DFT results

Formula & Symmetry & Case & Functional & Result \\
\hline
Mg3BeFe8O16 & #186 & - & r2SCAN & mass per unit volume 4.52 g cm⁻³; E_hull (compound itself excluded from the hull) 48 meV per atom; atomisation energy per atom 5.30 eV atom⁻¹ \\
BaAg4 & #139 & - & r2SCAN & mass per unit volume 7.59 g cm⁻³; atomisation energy per atom 2.86 eV atom⁻¹; electronic density of states at the Fermi level N(EF) 0.235 per eV per atom \\
Mn4Si2B & #139 & - & r2SCAN & G 57 GPa; Young's modulus (Y) 142 GPa \\
ZrTa2O7 & C2/c & - & r2SCAN+rVV10 & cell volume per atom 12.2 Å^3/atom \\
Mn7Cu2Ga3 & #71 & - & r2SCAN & formation enthalpy -0.13 eV atom⁻¹ \\
HfTiWAu & #129 & - & r2SCAN & G 48 GPa \\
Mo2Mn6C3 & #164 & - & r2SCAN & magnetic moment per atom 0.60 μB/atom \\
Mg10Ga2TiV2O20 & #1 & no spin & r2SCAN & cell volume per atom 10.7 Å^3/atom \\
NaLiAlGe & P-3m1 & - & r2SCAN & mass per unit volume 2.78 g cm⁻³; E_hull (compound itself excluded from the hull) 29 meV per atom; atomisation energy per atom 2.78 eV atom⁻¹; electronic density of states at the Fermi level N(EF) 0.06 per eV per atom \\
Sc2Pd5Bi3 & #15 & - & r2SCAN+rVV10 & mass per unit volume 10.56 g cm⁻³; E_hull (compound itself excluded from the hull) 147 meV per atom; atomisation energy per atom 4.38 eV atom⁻¹; electronic density of states at the Fermi level N(EF) 0.49 per eV per atom \\
GaRhO3 & #161 & no spin & r2SCAN+U & mass per unit volume 7.22 g cm⁻³ \\
BaFeZnP2 & #129 & - & r2SCAN & cell volume per atom 20.2 Å^3/atom \\
SrSb2Te4 & #152 & - & r2SCAN+rVV10 & magnetic moment per atom 0.00 μB/atom \\
CrMnAlC & #51 & - & r2SCAN & G 119 GPa; Young's modulus (Y) 281 GPa \\
Sc2Pd3PtGa2 & #224 & - & r2SCAN & E_hull (compound itself excluded from the hull) 33 meV per atom; electronic density of states at the Fermi level N(EF) 0.44 per eV per atom \\
In2O & #57 & - & r2SCAN & magnetic moment per atom 0.00 μB/atom \\
CsBa2Au2Bi(0001) surface & #164 & - & r2SCAN+rVV10 & VBM depth below vacuum 1.67 eV \\
LaMoN3(011) surface & #40 & - & r2SCAN & E_surf 0.71 J/m² \\
NaCaHf2Ta4O12 & Pmmm & - & r2SCANh & magnetic moment per atom 0.00 μB/atom \\
K2Cu3O4 & #12 & - & r2SCAN+U & magnetic moment per atom 0.00 μB/atom \\
In2SiTe5 & #2 & - & r2SCAN+rVV10 & formation enthalpy -0.24 eV atom⁻¹ \\
TiV2S7 & #2 & - & HSE06+D3 & cell volume per atom 17.3 Å^3/atom \\
Bi2Sb & #164 & - & r2SCAN+rVV10 & compression modulus 36 GPa \\
MnRu2Se5 & #4 & - & r2SCAN+rVV10 & formation enthalpy -0.60 eV atom⁻¹ \\
tau-MnAl & P4/mmm & (100) surface & r2SCAN & vacuum work function 4.11 eV \\
zinc-blende BeS & - & - & AFQMC on cohesion (against r2SCAN+rVV10) & AFQMC correction to E_coh -0.14 eV atom⁻¹ \\
CoSnO3 & R3c & - & r2SCAN+U & max. AM spin splitting 0.21 eV; mean altermagnetic spin-splitting energy ⟨ΔE⟩ 0.029 eV; energy gain of the most stable altermagnetic configuration over the lowest non-altermagnetic one 5.2 meV per magnetic atom \\
Tl2Cd3Te4 & #72 & - & HSE06 & theoretical band-gap energy 1.06 eV \\
Fe4Be21B3 & #166 & - & r2SCAN & cell volume per atom 7.7 Å^3/atom \\
TiMoBe4 & P63/mmc & - & r2SCAN & cell volume per atom 10.6 Å^3/atom \\
MnNiAl & #107 & - & r2SCAN & G 61 GPa; Young's modulus (Y) 158 GPa \\
Mn3Al & Pm-3m & - & r2SCAN & site magnetic moment (max.) 3.48 μ_B; Js 0.00 T; spin polarization ratio at the Fermi energy (absolute value) 0.00 %; energy change from FM to the most stable non-FM ordering -70 meV per magnetic atom \\